Formula & Symmetry & System & Method & Result \\
\hline
ordered Ba0.5Ca0.5Rh2In & P2/m, #10 & +1.2% (001) biaxial strain & r2SCAN & longest distance from In to its first shell of neighbours 2.708 Å; strain normal to the (001) plane -1.077 % \\
Pt3Pd2In & Fddd, #70 & external pressure of 2.5 GPa & r2SCAN & longest distance from In to its first shell of neighbours 2.846 Å; change in volume -1.154 % \\